Within DFT (PBEsol), LaAu2AgZn2 (space group P-3m1) (remark: doubtful) is found to have a resistivity times mean free path, ρλ (along c) of 15.75 10⁻¹⁶ Ω m². 1T-SiTe2 (space group P-3m1) was studied in DFT (PBEsol) (remark: doubtful: two programs disagree under PBEsol), where its resistivity times mean free path, ρλ (along c) equals 89.89 10⁻¹⁶ Ω m². Within DFT (PBEsol), Cu2Ga2MgZn (space group P-3m1) is found to have a resistivity times mean free path, ρλ (along c) of 8.644 10⁻¹⁶ Ω m². MgSi3Sr (space group I-4m2) (at the lattice parameters of SrMgAl3) was studied in r2SCAN meta-GGA, where its resistivity times mean free path, ρλ (along c) equals 27.92 10⁻¹⁶ Ω m². Within r2SCAN meta-GGA, Al4ZnGa (space group P4/mmm) (on the lattice of Mg4ZnGa) is found to have a resistivity times mean free path, ρλ (along c) of 6.410 10⁻¹⁶ Ω m². HfInSe (space group P4/nmm) was studied in r2SCAN meta-GGA, where its resistivity times mean free path, ρλ (along c) equals 64.65 10⁻¹⁶ Ω m². CuMgY2 (space group P4mm) (at the lattice parameters of MgY2Ag) was studied in r2SCAN meta-GGA (remark: doubtful: two programs disagree under PBEsol), where its resistivity times mean free path, ρλ (along c) equals 46.08 10⁻¹⁶ Ω m². YIn2Al (space group P4/mmm) was studied in DFT (PBEsol), where its resistivity times mean free path, ρλ (along c) equals 12.75 10⁻¹⁶ Ω m², its Poisson's ratio (Hill average) equals 0.262, its longitudinal speed of sound in a polycrystal equals 4.265 km/s, its transverse speed of sound in a polycrystal equals 2.421 km/s and its elastic Debye temperature equals 285.4 K. Mg3RuTi2 (space group P4/mmm) (at the lattice parameters of Mg3Sc2Ru) was studied in r2SCAN meta-GGA, where its resistivity times mean free path, ρλ (along c) equals 26.49 10⁻¹⁶ Ω m². Ag2BaGaGe (space group I-4m2) was studied in r2SCAN meta-GGA, where its resistivity times mean free path, ρλ (along c) equals 32.79 10⁻¹⁶ Ω m². Ti3MoRu2 (space group P4/mmm) was studied in r2SCAN meta-GGA, where its resistivity times mean free path, ρλ (along c) equals 13.76 10⁻¹⁶ Ω m². Cu3SnSr2 (space group R-3m) was studied in r2SCAN meta-GGA, where its resistivity times mean free path, ρλ (along c) equals 11.26 10⁻¹⁶ Ω m². CaGeN (space group P4/nmm) was studied in SOGGA (remark: doubtful), where its resistivity times mean free path, ρλ (along c) equals 104.4 10⁻¹⁶ Ω m². Within r2SCAN meta-GGA, Ag2In (space group R3m) is found to have a resistivity times mean free path, ρλ (along c) of 10.26 10⁻¹⁶ Ω m². CaRh2Y (space group P4/mmm) was studied in DFT (PBEsol), where its resistivity times mean free path, ρλ (along c) equals 13.35 10⁻¹⁶ Ω m², its Poisson's ratio (Hill average) equals 0.321, its longitudinal speed of sound in a polycrystal equals 4.434 km/s, its transverse speed of sound in a polycrystal equals 2.276 km/s and its elastic Debye temperature equals 283.1 K. MoGeAs (space group P4/nmm) (on the lattice of NbGeAs) was studied in r2SCAN meta-GGA, where its resistivity times mean free path, ρλ (along c) equals 17.90 10⁻¹⁶ Ω m².